Simulation summary

Ba2SeS in R-3m was studied in r2SCAN+rVV10, where its mean force-constant self-term for Ba equals 70 N/m, its mean force-constant self-term for Se equals 63 N/m and its mean force-constant self-term for S equals 58 N/m.
α-Ca$_{3}$N$_{2}$ was studied in r²SCAN, where its specific heat c$_{v}$ at 298 K equals 0.719 J/(g K).
Within HSE06+SOC, free holes in Sb$_{4}$Te$_{3}$Se$_{3}$ in Cm is found to have a thermopower at room temperature for a doping level of 1e+18 cm⁻³ of 131 μV K⁻¹, a thermopower at room temperature for a doping level of 1e+19 cm⁻³ of 85 μV K⁻¹ and a thermopower at room temperature for a doping level of 1e+20 cm⁻³ of 104 μV K⁻¹.
Ba$_{3}$CuPtO$_{6}$ in C2/c was studied in r²SCAN, where its vibrational contribution to the free energy at 50 K equals 51 meV per atom, its vibrational contribution to the free energy at 100 K equals 48 meV per atom, its vibrational contribution to the free energy at 200 K equals 35 meV per atom, its vibrational contribution to the free energy at 298 K equals 13 meV per atom, its vibrational contribution to the free energy at 600 K equals -94 meV per atom and its vibrational contribution to the free energy at 1000 K equals -294 meV per atom.
Electrons in the conduction band of luzonite-type InGa$_{3}$As$_{4}$ was studied in HSE06+SOC, where its peak relaxation-time-normalized power factor at 600 K with S at least 100 μV K⁻¹ in absolute value equals 2.5 ×10¹⁰ W/(m K² s).
Within r2SCAN+U, Co3(C2O4)(SeO3)2 in C2/m (at 300 K) is found to have an ω at 50% κ$_{ph}$ accumulation (100 nm grains) of 66 cm⁻¹ and an ω at 90% κ$_{ph}$ accumulation (100 nm grains) of 181 cm⁻¹.
MgHf$_{2}$O$_{5}$ in Cmcm was studied in r²SCAN, where its electron polaron coupling constant α equals 1.88, its binding energy of the electron polaron equals 152 meV, its polaron mass for electrons equals 0.75 mₑ, its hole–LO-phonon Fröhlich coupling α$_{h}$ equals 3.55, its hole polaron binding energy equals 300 meV and its effective longitudinal optical phonon frequency equals 79 meV.
TaPd in P4/nmm was studied in r²SCAN, where its D(E$_{F}$) with spin-orbit interaction equals 0.51 per eV per atom.